When Mg₂Zn₂SSeTe₂ (Pm) is calculated with AM05, the energy of mixing from Mg4SSeTe2 and Zn4SSeTe2 in the Pm structure is 22.18 meV/atom.